Calculated properties

Calculations on an In atom (bonded to 4 O; 3.81 Å from the defect) at interstitial H (charge +1; as a hydroxyl; nearest metals Ga at 2.4 Å, In at 2.7 Å, Zn at 2.9 Å, In at 2.9 Å and Zn at 3.2 Å) in low-density amorphous InGaZnO4 (4.75 g/cm³) with HSE06 on r²SCAN geometries (remark: such values missed their lab check, which had only other elements; a learned potential made the glass) yield a quadrupole coupling C_Q of ¹¹⁵In of -358 MHz.
Calculations on an O atom (bonded to 2 In and 1 Ga; 3.84 Å from the defect) at interstitial H (charge -1; as H on metal; nearest metals In at 1.8 Å, In at 2.0 Å, In at 2.9 Å, In at 3.0 Å and Ga at 3.0 Å) in amorphous phase of In-Ga-Zn-O with 4:1:1 cation stoichiometry with LAK on r²SCAN geometries (remark: such values missed their lab check; a learned potential made the glass; usually not the lowest form at this charge) yield a quadrupole coupling C_Q of ¹⁷O of 4.88 MHz.